Calculated properties

zinc-blende InP in F$\bar{4}$3m, Si-on-P substitution, charge 0, spin 1/2, about Cs symmetry, nucleus: In with 3 P at 2.54 to 2.56 Å and 1 Si at 2.65 Å, 2.65 Å from the atom with the most spin; HSE (remark: sensitive to the k-mesh; rough, as it's sensitive to the k-mesh; the isotropic part lacks core polarization); principal ¹¹⁵In hyperfine value (smallest in size): 89.8 MHz; principal ¹¹⁵In hyperfine value (middle in size): -91.3 MHz; principal ¹¹⁵In hyperfine value (largest in size): -93.6 MHz
bixbyite In$_2$O$_3$ in Ia$\bar{3}$, Be-on-In substitution, charge +1, spin 1, on the In site with 6 O at a mean 2.19 Å, about C1 symmetry, nucleus: In with 6 O at 2.14 to 2.32 Å, 2.24 Å from the atom with the most spin; HSE (remark: a lower, rearranged state exists; the isotropic part lacks core polarization); principal ¹¹⁵In hyperfine value (smallest in size): -36.3 MHz; principal ¹¹⁵In hyperfine value (middle in size): -37.2 MHz; principal ¹¹⁵In hyperfine value (largest in size): -39.8 MHz
InGaZnO$_4$ in P2/m, F interstitial adjacent to a Li-on-Zn substitution, Ga and Zn ordered in rows, charge -1, spin 1/2, about C1 symmetry, nucleus: In with 6 O at 2.14 to 2.23 Å, 5.04 Å from the atom with the most spin; HSE (remark: the isotropic part lacks core polarization); principal ¹¹⁵In hyperfine value (smallest in size): -3.64 MHz; principal ¹¹⁵In hyperfine value (middle in size): -4.11 MHz; principal ¹¹⁵In hyperfine value (largest in size): -4.17 MHz